{"formula": "SiH2I2 adsorbed on the clean La2O3(0001) surface of the hexagonal phase", "case": "coverage 0.83 per nm², intact", "xc": "HSE06-D3//r2SCAN+rVV10", "remark": "not checked against measurements; at best metastable, as a reacted form is lower in r2SCAN+rVV10", "binding energy to the surface (negative if bound) [eV]": -1.92}
{"formula": "a shorted capacitor of polar (Pca21) Hf0.5Zr0.5O2 (001) between Ti-ended TiN(111) electrodes", "case": "8 cation planes thick, ordered alloy, rock-salt TiN strained to fit the film, abrupt single-domain model, polarization counted from cubic fluorite, with Sc in place of all the outermost cations and 1/2 O removed for each outermost cation at its top interface, at the bottom electrode", "xc": "PBEsol on r2SCAN+rVV10 geometries", "remark": "the same calculation in r2SCAN+rVV10 missed its lab check; a band edge may be pinned at the Fermi level; electrons in the film probably pin an interface's barrier; includes any change in the interface's bonding", "switching-induced shift of the electron injection barrier (P away from minus toward the electrode) [eV]": 0.39}